Calculated properties

At the ωB97M-V/SMD//B3LYP-D4 level, SiF$_3$-Si(SiH$_3$)(GeH$_3$)$_2$ as a SiGe cluster model, Si-Si bond oxidized by HO$_2$⁻(aq) (3 further explicit waters, etchant at 1 mol/L, multistep oxidation) (remark: this method missed its lab check; no saddle was found, so a constrained structure stands in for it) shows a relative electronic energy of TS1 (Si–O bond forming, separated reactants = 0) of -34.4 kJ/mol.

At the r²SCAN level, a N atom occupying an O lattice site complexed with a Ta atom occupying a Hf lattice site (NO–TaHf) in m-hafnium oxide (on the O site with 4 Hf neighbours at a mean 2.20 Å, net spin 1 μB at charge -1 and 2 μB at charge -2) (remark: the pair isn't bound at some charges; one charge would lose its carrier to a band; from an extrapolated curve; such values missed their lab check) shows a Franck–Condon energy E$_{FC}$ in final charge state -2, from the ground-state geometry of initial charge state -1 of 0.54 eV and a Huang–Rhys factor for lattice relaxation after the charge-state change -1 → -2, evaluated in charge state -2 of 10.

According to LAK on r2SCAN geometries, an O atom (bonded to 2 In and 3 Zn; 3.73 Å from the defect) at two interstitial H from a split H2 (charge 0; as one H on metal and a hydroxyl; the metals nearest to either H are Zn at 1.6 Å, Zn at 2.4 Å, Zn at 2.4 Å, Zn at 2.5 Å and In at 2.6 Å) in amorphous In-Zn oxide (In:Zn = 1:2) (remark: such values missed their lab check; a learned potential made the glass) has a ¹⁷O NMR quadrupolar coupling parameter C_Q of -1.84 MHz.

At the PBEsol level, perovskite BaTiO3 with 4 K for Ba and 4 Ta for Ti in 8 formula units (one quasi-random cell, stress-free, space group Cc, pseudocubic axes a ≤ b ≤ c) (remark: not checked against measurements; the cell is polar, so this may be a frozen ferroelectric's response; includes local shifts around the defects) shows a P$_{ionic}$ from formal oxidation states of 12.3 μC cm⁻².

According to RPBE, interstitial N at the coincidence interface of Al3Sc(111) with N-terminated wurtzite AlN(000-1) (one solute atom per 1.16 nm², matched at 4:13 surface cells, rotated by 13.9°, AlN strained by 3.2% and 3.2%) (remark: not checked against measurements; an idealized interface, with no sites tried inside the AlN) has an E$_{seg}$ at the most stable site, relative to a bulk Al$_3$Sc interstitial site (negative = bound) of -1.42 eV.

According to r2SCAN+rVV10, a loss peak (mostly the O-C stretch of CH3 bonded to O) in the infrared difference spectrum (after less before, reacting groups only, field normal to the surface, 20 cm-1 line width) of the step O-Hf(OMe)3* + H2O → O-Hf(OH)(OMe)2* + MeOH (earlier: Hf(OMe)4 monomer binds at O-H and loses OMe as MeOH) on α-cristobalite SiO2(101) with 4.9 single silanols per nm² (1.6 nm² cell) (remark: not checked against measurements; the product may have lower forms) has an infrared (IR) absorption intensity lost per simulation cell, as for one line of the same height of 19 km/mol.

At the r²SCAN level, a Be atom occupying a B lattice site complexed with a Si atom occupying a B lattice site (BeB–SiB) in h-boron nitride [P6$_3$/mmc] (at the measured lattice, charge 0, atom: Be with 3 N at 1.54 to 1.56 Å, part of the defect) shows a ground-state Bader charge of Be of 1.66 e.

At the HISS level, Ag on Hf's site in HfZrO4 [Pc] (net spin 0 μB at charge -1 and 1 μB at charge -2) (remark: such values missed their lab check) shows an emission FWHM at 0 K for electron capture in charge state -1 of 0.64 eV.

At the PBEsol on HSE06 geometries level, an Os atom occupying a Ti lattice site (OsTi) in rutile titanium dioxide (charge 0, spin 1, about D2h symmetry, nucleus: Ti with 6 O at 1.92 to 1.97 Å, 3.59 Å from the atom with the most spin, mean of 4 alike) (remark: not checked against measurements) shows a ⁴⁷Ti quadrupolar coupling constant of -11.4 MHz.

According to rev-vdW-DF2, the dissociation of adsorbed CH$_3$F into adsorbed CH$_3$ and F on Si/Ti-terminated C54 TiSi$_2$(131) (a < b < c setting) (remark: not checked against measurements) has a ΔE of reaction with adsorbates at infinite separation of -2.17 eV.

According to DD-PBE0 on HSE06 geometries, a Mg atom occupying a Si lattice site (MgSi) in β-silicon carbide (3C polytype, charge 0, spin 1, about C3v symmetry, nucleus: Si with 4 C at 1.86 to 1.89 Å, 1.86 Å from the atom with the most spin, mean of 6 alike) (remark: the isotropic part lacks core polarization) has a ²⁹Si Fermi contact term of 9.84 MHz and a ²⁹Si dipolar hyperfine coupling T (A∥ = a$_{iso}$ + 2T) of -0.61 MHz.

At the BEEF-vdW on rev-vdW-DF2 geometries level, an ordered monolayer of the sulfonic acid C8H18O3S (R-SO3H → RSO3* + H*, R = octyl, H* on a surface anion) on bare α-Al2O3(1-102) (2.74 molecules per nm², 2 per cell) (remark: not checked against measurements) shows a ΔE$_{rxn}$ per molecule (vs uncoated surface + gas, negative if favourable) of -3.49 eV.

According to PBEsol, substitutional Mn (Al site) at the 1/2⟨110⟩ dislocation of 60° character in Al (aluminum) [Fm$\bar{3}$m] (Burgers vector 1/2⟨110⟩, line along ⟨110⟩, glide plane (111), one defect per 8.5 Å of line) (remark: the same calculation in r2SCAN missed its lab check) has a dislocation binding energy E$_b$ (E$_b$ > 0 means attraction) of 0.24 eV.

According to PBEsol on r2SCAN+rVV10 geometries, perovskite CaTiO3 with 1 Mg for Ti and 1 W for Ti in 8 formula units (lowest arrangement found, stress-free, space group P1, pseudocubic axes a ≤ b ≤ c) (remark: not checked against measurements) has an average Born effective charge of W along the a axis of 8.78 e, a mean Born charge of tungsten in the b direction of 6.32 e, a Born effective charge along c averaged over all W ions of 8.70 e, an average Born effective charge of Mg along the a axis of 2.61 e, a mean Born charge of magnesium in the b direction of 2.73 e and a Born effective charge along c averaged over all Mg ions of 2.64 e.

At the RPBE ΔSCF on r2SCAN+rVV10 geometries level, a surface Ta atom (bonded to 10 Ta, and to Cl of the adsorbate; level with the adsorbate-free surface's top heavy atom; one of 5 alike) beside the adsorbed product of the step SiH2Cl* → SiH2* + Cl* (earlier: SiH2Cl2 dissociates at its bond to Cl) on clean Ta(110) (coverage 0.81 per nm²) (remark: its lab check passed, but had no case like this; the product may have lower forms) shows a BE(Ta 4f7/2) relative to the Fermi edge with single-line experimental calibration of 22.06 eV and a Ta 4f7/2 binding energy shift relative to the substrate peak of 0.49 eV.

At the ωB97X-D3(BJ) level, the transition state of the gas-phase protolysis Al(CH3)2F + HF → Al(CH3)F2 + CH4 (singlet path) shows an absolute value of the imaginary frequency of 468 cm^-1 and a Hirshfeld charge of the first reactant fragment of -0.04 e.